Calculated properties

According to WC, FeNbTa2Zr2 (C2/m) (remark: doubtful: it includes the strain energy of another functional's geometry) has a ΔH_mix relative to Zr2Nb3Fe (R-3m) and Zr2Ta3Fe (R-3m) of 0.086 meV per atom.